According to rev-vdW-DF2, SiI₂N(C(CH₃)(NCH₃))(CH₃) adsorbed on the nickel-terminated (100) surface of δ-phase Ni₂Si (indexed with b < a < c) (remark: some starts fell apart, so it may be short-lived) has a longest Si-I bond length in the adsorbate of 2.86 Å. At the rev-vdW-DF2 level, SiCl₂I₂ on a C54 TiSi₂(131) surface terminated by both Si and Ti atoms (indexed with a < b < c) (remark: an adsorbate has partly split; some starts fell apart, so it may be short-lived) shows a longest Si-I bond length in the adsorbate of 3.05 Å.